DFT results

Within MACE-MPA-0+D3(BJ) (machine-learned potential), ScNbO4 [P-4m2] (at 3 GPa) is found to have a cell volume per atom of 10 Å³/atom.